Simulation summary

At the r2SCAN on r2SCAN+rVV10 geometries level, a Cl atom (in Cl4W; bonded to W; one of 3 alike) of the adsorbed product of the step WCl5 → WCl4* + Cl* on uncovered (111) face of platinum (adsorption density 0.94 nm⁻²) (remark: the program warned about the relaxation's electronic state; the product may have lower forms) shows a Bader charge on Cl in the ground state of -0.44 e, a Bader charge on Cl in the core-hole state, including the charge of the hole of 0.05 e, an adsorbate Bader electron gain in the core-hole state (overstates charge transfer) of 0.78 and a difference between the highest and lowest initial-state Cl 2p3/2 shifts of like atoms of 0.13 eV. According to r2SCAN on r2SCAN+rVV10 geometries, a Cl atom (bonded to 2 Cu of the surface) of the adsorbed product of the step MoCl5 → MoCl4* + Cl* on uncovered (110) face of copper (adsorption density 0.93 nm⁻²) (remark: the product may have lower forms) has a Bader charge on Cl in the ground state of -0.54 e, a Bader charge on Cl in the core-hole state, including the charge of the hole of 0.01 e and an adsorbate Bader electron gain in the core-hole state (overstates charge transfer) of 0.57. At the r2SCAN on r2SCAN+rVV10 geometries level, a Cl atom (bonded to 2 Zn of the surface) of reacted SiCl4 (split into Cl3Si (on O) and Cl (on Zn)) on fluorinated wurtzite ZnO(10-10), with 11.9 F per nm² (coverage 0.75 per nm²) (remark: the surface is metastable, as it has a lower form; other products may be lower) shows a Bader charge on Cl in the ground state of -0.58 e, a Bader charge on Cl in the core-hole state, including the charge of the hole of 0.07 e and an adsorbate Bader electron gain in the core-hole state (overstates charge transfer) of 0.31. According to r2SCAN on r2SCAN+rVV10 geometries, a Cl atom (bonded to B) of intact adsorbed BCl3 on AlN(0001) with 75% F coverage relative to the top-layer Al sites (adsorption density 1.00 nm⁻²) (remark: the slab has an unscreened polarization field; a bond of the surface opens) has a Bader charge on Cl in the ground state of -0.65 e, a Bader charge on Cl in the core-hole state, including the charge of the hole of 0.10 e and an adsorbate Bader electron gain in the core-hole state (overstates charge transfer) of 0.14. At the r2SCAN on r2SCAN+rVV10 geometries level, a Cl atom (bonded to Hf, and to Ga of the surface) of intact adsorbed HfCl4 on bare (010) face of beta-Ga2O3 (adsorption density 0.73 nm⁻²) (remark: the surface is metastable, as it has a lower form; at best metastable, as a reacted form is lower; a bond of the surface opens) shows a Bader charge on Cl in the ground state of -0.59 e, a Bader charge on Cl in the core-hole state, including the charge of the hole of 0.08 e and an adsorbate Bader electron gain in the core-hole state (overstates charge transfer) of 0.27.